Calculated properties

ErIrGe2 [Immm, No. 71]
functional: DFT (r2SCAN)
remark: 4f levels left out
theoretical band-gap energy: 0.0 eV

Ir2PdAl8 [Immm, No. 71]
functional: DFT (r2SCAN)
E_f: -0.6 eV atom⁻¹